Computed values

At the PBE+D3(BJ) level, Pt3TeSe5 (No. 8) (-0.8% biaxial strain in the (010) plane) shows a longest Te–X distance (X = first-shell neighbor) of 2.639 Å and a strain component in the direction normal to (010) of 0.458 %. According to PBEsol, a freestanding sheet of WMoS4 (+4% biaxial strain in its plane) has a mean nearest-neighbour (NN) spacing of 2.420 Å, an out-of-plane distance between the outermost atoms of 3.044 Å, a distance from tungsten to the closest atom in its first coordination shell of 2.416 Å and a longest W–X distance (X = first-shell neighbor) of 2.425 Å. At the HSE06 level, LiCuS2 (No. 58) (-4.5% biaxial strain in the (010) plane, other dimensions held) shows a theoretical lowest direct bandgap of 1.656 eV. At the PBEsol level, a freestanding sheet of Zr2S3Se (+1.6% biaxial strain in its plane) (remark: doubtful) shows a me* of 1.88 m_0. At the PET-MAD-S 1.6 (machine-learned potential) level, Zr5Al2C3 (No. 166) shows a V/N of 16.6 Å^3/atom. According to r2SCAN, Hg2Zn2S3Se (No. 156) has an elastic constant C33 of 126.1 GPa, an elastic constant C44 of 18.70 GPa, a Poisson's ratio (Voigt–Reuss–Hill average) of 0.344, a longitudinal sound speed in the polycrystalline material of 3.788 km s⁻¹, a speed of sound (shear waves, polycrystal) of 1.847 km s⁻¹ and a θD from the mean sound velocity of 215.9 K. At the PBEsol level, Co4OsN4 (No. 215) shows a V/N of 9.9 Å^3/atom. According to r2SCAN, a sheet of Re2SSe3 (on the lattice of W2SSe3) has a density of electronic states g(E) within roughly 0.2 eV on either side of the Fermi level of 0.325 states/eV per atom.